Simulation summary

MoMnGaC in P63mc, B substituting for C, 1 in 8 | DFT-PBEsol | ΔE_sub: -0.08 eV
ordered GeS0.5Te0.5 in P2_1/m, (110) facet, 16.4 Å film | DFT-HSE06 | ionization potential (IP): 5.06 eV
IrTa in Pmma, vanadium-on-iridium substitution (site 2 of 2), 8.33% V | vdW-DF-cx | average DOS within approximately ±0.4 eV of the Fermi level: 0.761 states/eV per atom
Ra2Sr4NiPdO10 in C2/m | DFT-PBEsol | mixing energy relative to RaSr2PdO5 and RaSr2NiO5 in the Immm structure: -0.624 meV/atom